Computed values

Task: estimate the ωB97M-V/SMD//B3LYP-D4 result for the second transition state in the aqueous cleavage of the Si-Si bond of SiHF2-SiH3 (a cluster model of silicon) by HF2⁻ with NH4⁺ (3 further explicit waters, etchant at 1 mol/L, its parts already together, associative path; at this point: Si-F forms and H transfer).
Answer: Wiberg bond index of the Si–Si bond to the leaving group 0.87, net atomic charge of the silicon centre from intrinsic atomic orbitals 1.38 e, IAO charge on the leaving Si 0.25 e and forming-bond Si–F Wiberg index 0.18

Task: estimate the ωB97M-V/SMD//B3LYP-D4 result for the second transition state in the aqueous cleavage of the Si-Si bond of Si(OH)3-Si(GeH3)3 (a cluster model of SiGe) by HF (3 further explicit waters, etchant at 1 mol/L, associative path; at this point: Si-Si breaks).
Answer: Wiberg bond index of the Si–Si bond to the leaving group 0.22, net atomic charge of the silicon centre from intrinsic atomic orbitals 1.92 e and IAO charge on the leaving Si -0.40 e

Q: What does ωB97M-V/SMD//B3LYP-D4 give for the intermediate in the aqueous cleavage of the Si-Si bond of Si(SiH3)2F-SiH3 (a cluster model of silicon) by OH⁻ with N(CH3)4⁺ (3 further explicit waters, etchant at 1 mol/L, its parts already together, associative path; at this point: adduct)?
A: The Wiberg bond index of the Si–Si bond to the leaving group is 0.95, the net atomic charge of the silicon centre from intrinsic atomic orbitals is 0.61 e, the IAO charge on the leaving Si is 0.35 e and the Wiberg bond order of the new Si–O bond is 0.49.

Task: estimate the ωB97M-V/SMD//B3LYP-D4 result for the first intermediate in the aqueous cleavage of the Si-Si bond of SiF2-Si on an edge of a ten-atom cage cut from silicon and capped with H, as on a (100) face (a cluster model of silicon) by OH⁻ with N(CH3)4⁺ (3 further explicit waters, etchant at 1 mol/L, its parts already together, associative path; at this point: adduct).
Answer: Wiberg bond index of the Si–Si bond to the leaving group 0.88, net atomic charge of the silicon centre from intrinsic atomic orbitals 1.23 e, IAO charge on the leaving Si -0.04 e and Wiberg bond order of the new Si–O bond 0.70

Q: What does ωB97M-V/SMD//B3LYP-D4 give for the first saddle point on the aqueous pathway for Si-Si bond cleavage in Si(SiH3)(OH)2-SiH3 (Si cluster model) by HF2⁻ (2 further explicit waters, etchant at 1 mol/L, associative path; at this point: Si-F forms and 2 H transfers)?
A: The Wiberg bond index of the Si–Si bond to the leaving group is 0.93, the net atomic charge of the silicon centre from intrinsic atomic orbitals is 1.10 e, the IAO charge on the leaving Si is 0.34 e and the forming-bond Si–F Wiberg index is 0.12.

Task: estimate the ωB97M-V/SMD//B3LYP-D4 result for the intermediate in the aqueous oxidation of the Si-Si bond of SiH(OSiH3)2-SiH3 (a cluster model of silicon's native oxide) by H2O2 with NH3 (3 further explicit waters, etchant at 1 mol/L, its parts already together, multistep oxidation; at this point: adduct).
Answer: Wiberg bond index of the Si–Si bond to the leaving group 0.89, net atomic charge of the silicon centre from intrinsic atomic orbitals 1.19 e and IAO charge on the leaving Si 0.30 e

Task: estimate the ωB97M-V/SMD//B3LYP-D4 result for the second transition state in the aqueous cleavage of the Si-Si bond of SiH2F-SiH3 (a cluster model of silicon) by HF with H3O⁺ (3 further explicit waters, etchant at 1 mol/L, its parts already together, associative path; at this point: Si-Si breaks and H transfer).
Answer: Wiberg bond index of the Si–Si bond to the leaving group 0.44, net atomic charge of the silicon centre from intrinsic atomic orbitals 1.32 e and IAO charge on the leaving Si -0.08 e

Task: estimate the ωB97M-V/SMD//B3LYP-D4 result for the first transition state in the aqueous cleavage of the Si-Si bond of SiH3-SiH3 (a cluster model of silicon) by F⁻ (no further explicit waters, etchant at 1 mol/L, associative path; at this point: Si-F forms).
Answer: Wiberg bond index of the Si–Si bond to the leaving group 1.01, net atomic charge of the silicon centre from intrinsic atomic orbitals 0.39 e and IAO charge on the leaving Si 0.39 e